formula  symmetry  system  method  remark  result  observed
PtAgCuZn  Pmm2  -  r²SCAN  -  volume per atom 14.4 Å³ per atom  -
ordered Ge$_{0.5}$Si$_{2.5}$N$_{4}$  Pm  -  PBEsol  -  average nearest-neighbor distance around Si (CN = 4) 1.744 angstrom  -
ordered Zr$_{0.5}$Ti$_{0.5}$O$_{2}$  P2$_{1}$/m  -  PBEsol  -  lattice parameter a 6.172 angstrom; lattice parameter b 3.621 angstrom; c 6.687 angstrom; crystal density 4.950 g/cc; nearest-neighbor distance averaged over all atoms 1.903 angstrom; angle β between the conventional lattice vectors a and c 114.2 °  Zr0.5Ti0.5O2 (orthorhombic, Pbcn): density = 5.15 g/cm³ (theoretical density from unit cell)
TaSTe  R3m  -  r²SCAN+rVV10  -  mean density of states in a window of roughly ±0.2 eV centred on E$_{F}$ 0.848 states/eV per atom; ⟨v$_{F}$⟩ 2.462 10⁵ m/s  -
silver aluminum ditelluride  Fdd2  -  r²SCAN  -  directionally averaged hole effective mass (harmonic mean) 0.311 m₀  -
PbSi$_{3}$C$_{3}$Sn  R3m  -  optB88-vdW  -  mean density of states in a window of roughly ±0.2 eV centred on E$_{F}$ 0.211 states/eV per atom  -
manganese monosulfide  R-3m  P substitutional on S (P$_\text{S}$), 1/14 substitution  PBE  -  calculated maximum gap around the Fermi energy 0.557 eV; calculated occupied-unoccupied gap 0.000 eV  -
ordered Sn$_{0.4}$Ge$_{0.6}$  Cm  In substitutional on Ge (In$_\text{Ge}$) (site 6 of 6), 1/18 substitution  PET-OMat-S (machine-learned potential)  -  substitution energy E$_{sub}$ 0.40 eV  -
TaWS2Se2  P3m1  As substituting for Se (next to 3 Ta), 12.5% As  PBE+D3(BJ)  -  mean density of states in a window of roughly ±0.4 eV centred on E$_{F}$ 0.385 states/eV per atom  -
hafnium(IV) telluride  -  sheet  PBEsol  -  calculated occupied-unoccupied gap 0.000 eV  -
(11-20) WC-type molybdenum mononitride surface  -  film 10.1 angstroms in thickness  PBE  -  mean density of states in a window of roughly ±0.2 eV centred on E$_{F}$ 0.547 states/eV per atom  -
RuPd$_{2}$NiGe$_{2}$  P-4m2  -  MACE-MPA-0 (machine-learned potential)  without LO-TO splitting  top zone-centre optical mode 259 cm-1  -
PtPd2Bi3  R-3c  -  PET-OMAD-S (machine-learned potential)  -  C44 36.83 GPa; Voigt-Reuss-Hill Poisson ratio ν$_{VRH}$ 0.375; longitudinal sound speed in the polycrystalline material 3.288 km s⁻¹; shear sound speed (polycrystalline) 1.470 km s⁻¹; Θ$_{D}$ (elastic) 175.5 K  -
NbWS$_{2}$Se$_{2}$  Pm  As substitutional on Se (As$_\text{Se}$) (site 4 of 4), 12.5% As-doped  PBE+D3(BJ)  -  mean density of states in a window of roughly ±0.4 eV centred on E$_{F}$ 0.485 states/eV per atom  -
ordered Mg$_{0.5}$Cd$_{0.5}$  P3m1  neutral Cd vacancy defect (v$_\text{Cd}$) (site 1 of 3), simulation box of 24 atoms  PW91  -  mean density of states in a window of roughly ±0.4 eV centred on E$_{F}$ 0.402 states/eV per atom  -
SnGe  R-3m  -  r²SCAN  -  mean density of states in a window of roughly ±0.2 eV centred on E$_{F}$ 0.158 states/eV per atom  -